Computed values

1. BaCdSeSO8 [P1]: DFT (r2SCAN) D_calc 4.790 g/cc, mean NN distance 1.744 Å, S–neighbour distance averaged over the 4 closest atoms 1.480 Å, Se–neighbour distance averaged over the 4 closest atoms 1.655 Å
2. Ba2AgCuO4 [P4/mmm]: DFT (PBEsol) D_calc 6.826 g/cc, mean NN distance 2.168 Å, a-axis length 5.794 Å, cell length c 3.696 Å, Ba–neighbour distance averaged over the 8 closest atoms 2.761 Å
3. Zr4CoNi3Si4 [Pm]: DFT (r2SCAN) D_calc 6.662 g/cc, mean NN distance 2.463 Å, a-axis length 6.470 Å, b lattice parameter 3.800 Å, cell length c 7.220 Å, β (conventional cell) 90.10 degrees
4. ordered Zr0.75Ti0.25O2 [Pm]: DFT (r2SCAN) D_calc 4.552 g/cc, mean NN distance 2.036 Å, a-axis length 5.076 Å, b lattice parameter 3.216 Å, cell length c 10.05 Å, β (conventional cell) 90.90 degrees
5. W2NiCuAl4 [Pmmm]: DFT (r2SCAN) D_calc 9.002 g/cc, mean NN distance 2.579 Å, W–neighbour distance averaged over the 14 closest atoms 2.920 Å
6. Ga2Te5 [C2/m]: r²SCAN+D3(BJ) D_calc 5.746 g/cc, mean NN distance 2.663 Å, a-axis length 13.38 Å, b lattice parameter 4.172 Å, cell length c 9.969 Å, β (conventional cell) 126.2 degrees [experiment: Ga2Te5 (tetragonal, I4/m): density = 5.85 g/cm³ (single crystal, directly measured density)]
7. KRbLiHgF6 [F-43m]: DFT (PBEsol) D_calc 4.998 g/cc, mean NN distance 2.229 Å, a-axis length 8.401 Å, Rb–neighbour distance averaged over the 12 closest atoms 2.971 Å, K–neighbour distance averaged over the 12 closest atoms 2.971 Å
8. MgZnGeO4 [Imma]: DFT (PBEsol) D_calc 5.250 g/cc, mean NN distance 1.872 Å, a-axis length 5.843 Å, b lattice parameter 5.905 Å, cell length c 8.299 Å, Mg–neighbour distance averaged over the 6 closest atoms 2.070 Å